DFT results

r2SCAN predicts that V solute at the Σ9(114)[1-10] STGB in bcc Mo (solute coverage of one atom per 0.84 nm²) (remark: not checked against measurements) has a FS segregation energy with the solute staying at the site exposed by cleavage, substitutional site in bulk Mo as zero (negative = bound) of 0.08 eV.